First-principles data

trigonal ordered MgSe0.75Te0.25 (P3m1, #156), -0.8% uniaxial strain along [1-100] by PET-MAD-S 1.6 (machine-learned potential) → average volume per atom 28.0 A^3/atom